## Ti4AlC3 [P6_3/mmc, No. 194], boron on the carbon site (B_C) (site 1 of 2), 16.7% B
TM results
DOS within ~0.4 eV of EF: 0.374 states/eV per atom

## MgNi4Al8 [C2/m, No. 12], neutral magnesium-on-nickel antisite (Mg_Ni), 26-atom cell
HSEsol results
DOS within ~0.4 eV of EF: 0.235 states/eV per atom